Simulation summary

crystal & symmetry & case & functional & remark & result \\
\hline
AsGe2N7Y4Zn2 & Pm & far configuration & GGA-PBEsol & - & defect–defect interaction energy (negative if attractive) 1.136 eV \\
PdPtTi2 & Cmmm & substitutional Cd impurity at the Pd site, substituted fraction x = 1/8 & r²SCAN & - & density of states N(E) averaged over approximately EF ± 0.4 eV 1.046 states/eV per atom \\
AuCu7Sn8 & P2/m & substitutional In impurity at the Sn site (site 3 of 3), substituted fraction x = 1/16 & SOGGA & - & density of states N(E) averaged over approximately EF ± 0.4 eV 0.330 states/eV per atom \\
FLa2NSe & C2/m & (110) face, 11.4-Å-thick slab & vdW-DF3-opt1 & doubtful: it includes the strain energy of another functional's geometry & γ_surf 1.00 J/m² \\
Nb8Ru & I4/mmm & - & BEEF-vdW & - & density of states N(E) averaged over approximately EF ± 0.4 eV 1.014 states/eV per atom \\
CoMo2Ni & I4/mmm & - & GGA-PBEsol & - & bulk modulus B0 267 GPa \\
YScPd & P-62m & (10-10) surface, 12.2 Å film & PET-OMAD-S (machine-learned potential) & - & γ_surf 1.17 J/m² \\
Pd2PtSe2Te4 & Cm & substitutional S impurity at the Se site (next to 3 Pd), substituted fraction x = 1/6 & r²SCAN & - & cell length a 12.64 Å; lattice parameter b 3.930 Å; c 8.848 Å; mean distance between the dopant and its 3 nearest neighbours 2.457 Å; relative variation of the volume per atom -0.038 % \\
BaAg2SnTe2SSe & P1 & - & r²SCAN & - & enthalpy of formation -0.76 eV atom⁻¹ \\
ordered Hf2.5Ti0.5CN2 & P-3m1 & - & SG4 & - & density of states N(E) averaged over approximately EF ± 0.4 eV 0.262 states/eV per atom \\
BaCaS3Zn & Cmcm & substitutional Cd impurity at the Zn site, substituted fraction x = 1/6 & HSE06 & - & calculated widest band gap in the vicinity of the Fermi level 3.165 eV; calculated highest occupied to lowest unoccupied eigenvalue gap 3.165 eV \\
Ag5Sn & C2/m & - & GGA-PBEsol & - & cell volume per atom 17.6 Å³ per atom \\